First-principles data

## hexagonal V₉Os₃Ir₂B₂₂ (space group P6̄m2, #187)
r²SCAN results
mass per unit volume: 8.82 g/cm3
formation energy with respect to competing phases: 24 meV atom⁻¹
atomisation energy per atom: 6.65 eV atom⁻¹
electronic DOS g(E_F): 0.34 per eV per atom

## monoclinic BiTeS₄ (space group C2/m, #12)
r²SCAN+rVV10 results
mass per unit volume: 5.00 g/cm3
formation energy with respect to competing phases: 80 meV atom⁻¹
atomisation energy per atom: 3.00 eV atom⁻¹

## triclinic OsSe₆ (space group P1, #1)
r²SCAN+rVV10 results
mass per unit volume: 6.89 g/cm3
formation energy with respect to competing phases: 41 meV atom⁻¹
atomisation energy per atom: 3.63 eV atom⁻¹
electronic DOS g(E_F): 0.06 per eV per atom

## monoclinic GaSe (space group C2/c, #15)
vdW-DF-cx results
mass per unit volume: 5.69 g/cm3
measured: GaSe (hexagonal, P63/mmc): density 5.03 g/cm³

## orthorhombic ZrMoMn (space group Imma, #74)
r²SCAN results
heat of formation: -0.1 eV atom⁻¹

## monoclinic BaNi₂TiO₆ (space group C2/m, #12)
r²SCAN+U results
largest local moment: 1.71 μ_B
spontaneous magnetization: 0.00 T
spin polarization ratio at the Fermi energy (absolute value): 99 %
E(lowest non-FM order) − E(FM): -40 meV per magnetic atom

## Sr2CrTcO6 (space group R-3)
r²SCAN+U results
mean atomic volume: 12 A^3/atom

## Ca3Y2Sb4 (space group Pnma)
r²SCAN results
heat of formation: -1.3 eV atom⁻¹

## V4As3 (space group Cmcm)
PBEsol results
heat of formation: -0.5 eV atom⁻¹

## SrPb2SnTeSe2S (space group Pmmm)
r²SCAN+rVV10 results
heat of formation: -0.9 eV atom⁻¹

## monoclinic Zr₂Se₅ (space group P2₁/m, #11)
r²SCAN+rVV10 results
mean atomic volume: 25 A^3/atom

## cubic CuTi₂Te₄ (space group Fd3̄m, #227)
r²SCAN results
mean atomic volume: 26 A^3/atom

## monoclinic PdZrO₃ (space group C2, #5)
r²SCAN results
net magnetic moment μ: 0.0 Bohr magnetons per atom

## Mg2IrO4 (space group Cmmm)
r²SCAN results
mass per unit volume: 6.53 g/cm3
formation energy with respect to competing phases: 118 meV atom⁻¹
atomisation energy per atom: 5.12 eV atom⁻¹

## orthorhombic NiSc₂S₄ (space group Imma, #74)
r²SCAN results
net magnetic moment μ: 0.0 Bohr magnetons per atom

## triclinic Au₅Ge₃F (space group P1, #1)
r²SCAN results
heat of formation: -0.3 eV atom⁻¹

## monoclinic Cr₂FeP₃ (space group P2₁/c, #14)
r²SCAN results
compression modulus: 146 GPa

## Be2B2O5 (space group Cmc21)
HSE06 results
calculated bandgap: 9.5 eV

## monoclinic MnCrTe₂ (space group P2/c, #13)
r²SCAN+rVV10 results
heat of formation: -0.4 eV atom⁻¹

## HfSi2N4 (space group P21/c)
r²SCAN results
mean atomic volume: 11 A^3/atom

## tetragonal Mn₃GeTe (space group P4/nmm, #129)
r²SCAN+rVV10 results
shear modulus G: 23 GPa
Young's modulus: 56 GPa

## tetragonal Mg₂AuF₆ (space group P4₂/mnm, #136)
r²SCAN results
heat of formation: -2.8 eV atom⁻¹

## orthorhombic SiTe₃ (space group Pna2₁, #33)
r²SCAN+rVV10 results
mass per unit volume: 4.97 g/cm3
formation energy with respect to competing phases: 12 meV atom⁻¹
atomisation energy per atom: 3.13 eV atom⁻¹

## orthorhombic Mn₅CP₂ (space group Pbam, #55)
r²SCAN+rVV10 results
heat of formation: -0.4 eV atom⁻¹